Calculated properties

[r²SCAN] BaMg₂AgGe (space group No. 107): DOS near EF (about ±0.2 eV) = 0.418 states/eV per atom, orientationally averaged unscreened plasma frequency = 3.917 eV, basal-plane Drude plasma energy ħω_p = 3.715 eV, bare c-axis plasma frequency ωp,c = 4.291 eV, directionally averaged resistivity–mean free path product = 20.03 10⁻¹⁶ Ω m², ρλ perpendicular to the c-axis = 20.19 10⁻¹⁶ Ω m²
[HISS] Hf₂ZrAl (space group No. 123): DOS near EF (about ±0.2 eV) = 0.657 states/eV per atom, average Fermi velocity = 3.325 10⁵ m/s
[WC] HfFe₄Pd (space group No. 216): DOS near EF (about ±0.2 eV) = 0.916 states/eV per atom, spin polarization P close to the Fermi level = -20.35 %, largest local spin magnetic moment μ_spin = 2.035 μB
[GGA-PBEsol] Au3Cu5 (space group Cmmm), -2.4% biaxial strain in the (001) plane: DOS near EF (about ±0.2 eV) = 0.314 states/eV per atom, total energy per atom referenced to zero strain = 7.891 meV per atom, average in-plane stress (tensile positive) = -4.149 GPa
[LDA+SOC] ZrPd₂Mg (space group No. 225): DOS near EF (about ±0.2 eV) = 0.636 states/eV per atom
[GGA-PBEsol] MnPb₂ (space group No. 140), sheared by +1.5% between the [110] and [001] axes: DOS near EF (about ±0.2 eV) = 0.676 states/eV per atom, largest local spin magnetic moment μ_spin = 3.518 μB, total energy per atom referenced to zero strain = 0.369 meV per atom, shear stress τ = 0.344 GPa
[HSE12s] WCu₅ (space group No. 12): DOS near EF (about ±0.2 eV) = 0.439 states/eV per atom
[AM05] Hf2GaSb3 (space group P-4m2): DOS near EF (about ±0.2 eV) = 0.387 states/eV per atom
[optB88-vdW] AgCu₂Pt (space group No. 187): DOS near EF (about ±0.2 eV) = 0.343 states/eV per atom, average Fermi velocity = 9.008 10⁵ m/s
[TM] WRu₂Ag (space group No. 63), with the lattice vectors of WRu₂Ir: DOS near EF (about ±0.2 eV) = 0.900 states/eV per atom
[HSE06+D3(BJ)] Hf₂TiSe₃Te₃ (space group No. 156), pressurized to 1 GPa: DOS near EF (about ±0.2 eV) = 0.192 states/eV per atom
[r²SCAN] BaCa3Zn2 (space group P4mm) (remark: doubtful): DOS near EF (about ±0.2 eV) = 0.844 states/eV per atom
[OFR2] Fe₇Ga (space group No. 139), +3% biaxial strain parallel to (110): DOS near EF (about ±0.2 eV) = 0.547 states/eV per atom, spin polarization P close to the Fermi level = -31.27 %, largest local spin magnetic moment μ_spin = 2.530 μB
[GGA-PBEsol] CaNiSn₃ (space group No. 107): DOS near EF (about ±0.2 eV) = 0.325 states/eV per atom, Voigt–Reuss–Hill shear modulus = 16.28 GPa, Young's modulus (Voigt–Reuss–Hill average) = 45.22 GPa, C11 = 91.36 GPa, C12 = 55.42 GPa, C13 = 54.94 GPa
[HISS] LaGa6Zn (space group P4/mmm): DOS near EF (about ±0.2 eV) = 0.257 states/eV per atom
[HSEsol+SOC] PtPd₂Si₂ (space group No. 127): DOS near EF (about ±0.2 eV) = 0.124 states/eV per atom
[r²SCAN] Ga2AlAs3 (space group P-3m1), on the lattice of In2AlAs3: DOS near EF (about ±0.2 eV) = 0.558 states/eV per atom, orientationally averaged unscreened plasma frequency = 6.324 eV, basal-plane Drude plasma energy ħω_p = 6.352 eV, bare c-axis plasma frequency ωp,c = 6.267 eV, directionally averaged resistivity–mean free path product = 10.18 10⁻¹⁶ Ω m², ρλ perpendicular to the c-axis = 10.11 10⁻¹⁶ Ω m²
[DFT-LDA] CaBi (space group No. 194), +1.6% biaxial strain parallel to (0001): DOS near EF (about ±0.2 eV) = 0.334 states/eV per atom, average Fermi velocity = 7.588 10⁵ m/s, average in-plane stress (tensile positive) = 1.352 GPa
[HSEsol+SOC] BaCu₂In (space group No. 166): DOS near EF (about ±0.2 eV) = 0.546 states/eV per atom, average Fermi velocity = 5.410 10⁵ m/s
[PBEsol+SOC] NaRhF6 (space group R-3): DOS near EF (about ±0.2 eV) = 0.785 states/eV per atom, largest local spin magnetic moment μ_spin = 1.146 μB, highest atom-resolved orbital moment mL in absolute value = 0.280 μB
[r²SCAN] ZrAs (space group P63/mmc), started as NiAs type: DOS near EF (about ±0.2 eV) = 0.531 states/eV per atom, average Fermi velocity = 4.644 10⁵ m/s, orientationally averaged unscreened plasma frequency = 3.801 eV, basal-plane Drude plasma energy ħω_p = 3.268 eV, bare c-axis plasma frequency ωp,c = 4.689 eV, directionally averaged resistivity–mean free path product = 16.56 10⁻¹⁶ Ω m²
[optB88-vdW] Ge₃C (space group No. 160), -1.5% uniaxial strain parallel to [112̄0]: DOS near EF (about ±0.2 eV) = 0.140 states/eV per atom
[optB88-vdW] ZrTi2Al4 (space group I4/mmm): DOS near EF (about ±0.2 eV) = 0.793 states/eV per atom
[GGA-PBEsol] Ni5Si (space group Cmmm): DOS near EF (about ±0.2 eV) = 1.248 states/eV per atom, spin polarization P close to the Fermi level = -9.15 %, Voigt–Reuss–Hill shear modulus = 92.44 GPa, Young's modulus (Voigt–Reuss–Hill average) = 245.4 GPa, largest local spin magnetic moment μ_spin = 0.061 μB, Hill-averaged Poisson ratio = 0.327